First-principles data

We ran r2SCAN on cubic neodymium sesquioxide(110) in Ia-3, cubic and found that its surface energy is 1.15 J/m².

We ran r²SCAN+rVV10 on hexagonal Zn2Mg4As2Te3(11-21) in P63/mmc, hexagonal and found that its surface energy is 0.72 J/m².

We ran r2SCAN on tetragonal ordered Sn0.025Ge0.625Si0.35(111) in P-4, tetragonal (remark: may be polar) and found that its surface energy is 1.24 J/m².

When orthorhombic GaTeCl(010) in Pnnm, orthorhombic is calculated with r²SCAN+rVV10, the surface energy is 0.13 J/m².